DFT results

With r2SCAN+rVV10, for one domain at 0 K, we obtain for RbTaOCl4 (No. 75) a size of the longitudinal piezoelectric coefficient d along c of 29.0 pC/N. With r2SCAN+rVV10, for one domain at 0 K, we obtain for Zn2PI (No. 122) a size of the longitudinal piezoelectric coefficient d along c of 0.0 pC/N.